## CH3CH2OH* → CH3CHOH* + H* step on rhodium(111) carrying 2.5 preadsorbed N,N'-dimethylacetamidinate (Me-amd) ligands per nm², 1.57 nm² cell, Me-amd: N,N'-dimethylacetamidinate
harmonic transition-state theory on optB88-vdW//rev-vdW-DF2 results
remark: the same calculation in rev-vdW-DF2 missed its lab check on clean surfaces' barriers
base-10 logarithm of the forward reaction rate constant in s⁻¹ at 200 °C: 4.2
base-10 logarithm of the forward reaction rate constant in s⁻¹ at 300 °C: 5.6
base-10 logarithm of the forward reaction rate constant in s⁻¹ at 400 °C: 6.6
log₁₀(k_−1/s⁻¹), reverse step, per site with θ = 1 for each reacting adsorbate, T = 300 °C: 6.8

## tetragonal barium metatitanate (space group P4mm, tetragonal), Pd interstitial
r²SCAN results
remark: the perfect host is probably unstable at 0 K
nearest-neighbor Pd-O distance (charge state +4): 1.93 Å
nearest-neighbor Pd-O distance (charge state +3): 1.93 Å
nearest-neighbor Pd-O distance (charge state +2): 2.01 Å
nearest-neighbor Pd-O distance (charge state +1): 2.12 Å

## zircon-type hafnium(IV) silicate, antisite Si on the Hf sublattice neighboring the Hf vacancy, charge -1, spin 1/2, about C1 symmetry, nucleus: Hf with 8 O at 2.10 to 2.26 Å, 4.55 Å from the atom with the most spin
r2SCAN on HSE06 geometries results
∫(ρ↑ − ρ↓) dV over the atom's Voronoi cell: -0.001 electrons

## h-boron nitride, C dopant on a B site neighboring the N vacancy, using measured cell parameters, net charge -2
r²SCAN results
remark: such values missed their lab check
initial-state N 1s core-level binding energy shift relative to the pristine crystal for an atom 3.4 Å from the defect center: -1.59 eV
initial-state N 1s core-level binding energy shift relative to the pristine crystal for an atom 3.5 Å from the defect center: -2.16 eV
initial-state N 1s core-level binding energy shift relative to the pristine crystal for an atom 3.6 Å from the defect center: -2.13 eV
initial-state N 1s core-level binding energy shift relative to the pristine crystal for an atom 3.7 Å from the defect center: -2.21 eV

## zinc monoxide, Cu dopant on a Zn site neighboring a Mg dopant on a Zn site, charge +1, spin 1, about C1 symmetry, nucleus: O with 1 Cu at 1.89 Å and 3 Zn at 2.03 to 2.04 Å, 1.89 Å from the atom with the most spin
r2SCAN on HSE06 geometries results
remark: in a test radical the isotropic part was over 25% off the all-electron value
a_iso(¹⁷O): -29.3 MHz
anisotropic ¹⁷O hyperfine coupling constant b (A∥ = a + 2b): -16.8 MHz

## magnesium monoxide, F dopant on an O site neighboring a Ti dopant on a Mg site, charge +1, spin 1, about C4v symmetry, nucleus: O with 6 Mg at 2.09 to 2.11 Å, 4.69 Å from the atom with the most spin, mean of 4 alike
HSE results
¹⁷O principal hyperfine coupling constant (smallest in magnitude): -0.13 MHz
principal component of A(¹⁷O) with the second-largest magnitude: -0.15 MHz
principal component of A(¹⁷O) with the largest absolute value: -0.51 MHz
core-polarization contribution to the ¹⁷O isotropic hyperfine coupling constant: 0.02 MHz

## GaP:Se (F-43m, [Se] = 1.5×10²¹ cm⁻³, 6.25% of the P sublattice), regularly spaced neutral dopants, constrained to the pristine r2SCAN cell, no SO coupling
HSE06 on r2SCAN geometries results
remark: not checked against measurements
free-electron-to-donor ratio n/ND: 1
calculated energy gap of the pure host crystal: 2.263 eV

## gallium(III) antimonide, gallium–antimony divacancy, minimum-energy configuration at every charge state
HSE results
remark: not checked against measurements
relaxation volume in charge state -2 with the Fermi level at the valence band maximum: -35.5 Å³
relaxation volume in charge state -2 with the Fermi level at the conduction band minimum: -84.6 Å³
biaxial strain coefficient of the defect formation energy ((001) plane, tensile positive), lowest value over all orientations, charge state -2, Fermi energy at the valence-band edge: 101 meV/%
maximum dE_f/dε over defect orientations for biaxial tensile strain in the (001) plane, q = -2, EF at the VBM: 211 meV/%
dE_f/dε for uniaxial stress ∥ [110] (ε > 0 in tension, q = -2, EF = E_VBM, min. over orientations): 42 meV/%
maximum strain derivative of the defect formation energy over orientations, uniaxial tension along [110], charge state -2, Fermi level at the VBM: 160 meV/%